Simulation summary

MgPb₂SnSe₄ [No. 12]
functional: r²SCAN
directional harmonic mean hole mass ⟨1/mh*⟩⁻¹: 0.208 m_e

Mg₂Cd₂Hg₂S₄TeSe [No. 8], 2 + 2 superlattice
functional: GGA-PBEsol
directional harmonic mean hole mass ⟨1/mh*⟩⁻¹: 0.252 m_e

Ca6S5 [C2/m]
functional: GGA-PBEsol
remark: doubtful: the gap is so narrow that the bands may be inverted
directional harmonic mean hole mass ⟨1/mh*⟩⁻¹: 1.902 m_e

CsKCAs₂ [No. 8], 3 + 3 superlattice
functional: LDA
remark: doubtful
directional harmonic mean hole mass ⟨1/mh*⟩⁻¹: 1.091 m_e

MgYCuAsP [No. 156], 1 + 1 superlattice
functional: vdW-DF2
directional harmonic mean hole mass ⟨1/mh*⟩⁻¹: 0.373 m_e

ordered In₀.₅Ga₀.₅P₀.₅As₀.₂₅Sb₀.₂₅ [No. 81], 2 + 2 superlattice
functional: GGA-PBEsol
remark: doubtful: the gap is so narrow that the bands may be inverted
directional harmonic mean hole mass ⟨1/mh*⟩⁻¹: 0.061 m_e

Mg₃Cd₃S₂Te₄ [No. 8]
functional: r²SCAN
directional harmonic mean hole mass ⟨1/mh*⟩⁻¹: 0.374 m_e

chalcopyrite MgSiP₂ [No. 122]
functional: HSE
directional harmonic mean hole mass ⟨1/mh*⟩⁻¹: 0.356 m_e

scheelite-type CaMoO₄ [No. 88]
functional: HSE
directional harmonic mean hole mass ⟨1/mh*⟩⁻¹: 2.126 m_e

tetragonal BaWO₄
functional: BLYP+U
remark: doubtful
directional harmonic mean hole mass ⟨1/mh*⟩⁻¹: 3.326 m_e

In₃Ga₃P₄As₂ [No. 21], 1 + 1 superlattice
functional: GGA-PBEsol
directional harmonic mean hole mass ⟨1/mh*⟩⁻¹: 0.112 m_e

MgSe [No. 136]
functional: GLLB-SC
directional harmonic mean hole mass ⟨1/mh*⟩⁻¹: 0.963 m_e

CsRhS₂ [No. 166]
functional: r2SCAN+rVV10
directional harmonic mean hole mass ⟨1/mh*⟩⁻¹: 1.042 m_e

ordered NaSrZn₀.₅Hg₀.₅Bi [No. 115], 3 + 3 superlattice
functional: r²SCAN
directional harmonic mean hole mass ⟨1/mh*⟩⁻¹: 0.230 m_e

MgSnPAs [No. 9]
functional: SCAN
directional harmonic mean hole mass ⟨1/mh*⟩⁻¹: 0.244 m_e

RbBrCl2 [R-3m]
functional: r²SCAN
remark: doubtful
directional harmonic mean hole mass ⟨1/mh*⟩⁻¹: 1.984 m_e

InNbO₄ [No. 63]
functional: PBEsol+U
directional harmonic mean hole mass ⟨1/mh*⟩⁻¹: 1.401 m_e

AlNbO₄ [No. 227]
functional: GGA-PBEsol
directional harmonic mean hole mass ⟨1/mh*⟩⁻¹: 1.704 m_e

RbZnAs [P63/mmc]
functional: r²SCAN
directional harmonic mean hole mass ⟨1/mh*⟩⁻¹: 0.130 m_e
G_VRH: 25.08 GPa
Hill-averaged Young's modulus: 60.93 GPa
C11: 100.1 GPa
C12: 27.65 GPa
C13: 9.70 GPa

CdSiAsP [No. 81], 2 + 2 superlattice
functional: GGA-PBEsol
directional harmonic mean hole mass ⟨1/mh*⟩⁻¹: 0.198 m_e

Ba2CPNIBr [Cm], 1 + 1 superlattice
functional: TASK
directional harmonic mean hole mass ⟨1/mh*⟩⁻¹: 2.086 m_e
median of the energy distribution of optical transitions: 8.552 eV

SnPbO2 [Pm], 3 + 3 superlattice
functional: TASK
directional harmonic mean hole mass ⟨1/mh*⟩⁻¹: 1.443 m_e

ordered CuIn₀.₅Al₀.₅SSe [No. 1]
functional: optB88-vdW
directional harmonic mean hole mass ⟨1/mh*⟩⁻¹: 0.405 m_e

Hg2ZnCdS4 [Cm], 1 + 1 superlattice
functional: GGA-PBEsol
directional harmonic mean hole mass ⟨1/mh*⟩⁻¹: 0.131 m_e

MgPb2SnSe2S2 [P21/m], 2 + 2 superlattice
functional: r²SCAN
directional harmonic mean hole mass ⟨1/mh*⟩⁻¹: 0.228 m_e

Cs₂Tl₂NiPdSe₄ [No. 25], 1 + 1 superlattice
functional: r2SCAN-L
remark: doubtful
directional harmonic mean hole mass ⟨1/mh*⟩⁻¹: 1.074 m_e

ordered Ba₀.₅Sr₀.₅O₂ [No. 12], 1 + 1 superlattice
functional: GGA-PBEsol
directional harmonic mean hole mass ⟨1/mh*⟩⁻¹: 3.003 m_e

K2Al2SeS3 [Cm]
functional: GGA-PBEsol
directional harmonic mean hole mass ⟨1/mh*⟩⁻¹: 0.677 m_e
G_VRH: 34.24 GPa
Hill-averaged Young's modulus: 85.16 GPa
highest Γ-point phonon frequency of the simulation cell: 415.2 cm⁻¹
polycrystalline Poisson's ratio ν (Hill average): 0.244
isotropic aggregate VP: 5.759 km/s

BaSrOTe [No. 28], 2 + 2 superlattice
functional: HSE
directional harmonic mean hole mass ⟨1/mh*⟩⁻¹: 0.544 m_e

Ba2Sr2AgAuO4F2 [C2/m], 4 + 4 superlattice
functional: mBJ
directional harmonic mean hole mass ⟨1/mh*⟩⁻¹: 2.173 m_e

TiGeO₄ [No. 4], 4 + 4 superlattice
functional: GGA-PBEsol
remark: doubtful
directional harmonic mean hole mass ⟨1/mh*⟩⁻¹: 3.381 m_e

Na2SrSeS [P-3m1], 2 + 2 superlattice
functional: SOGGA
directional harmonic mean hole mass ⟨1/mh*⟩⁻¹: 0.686 m_e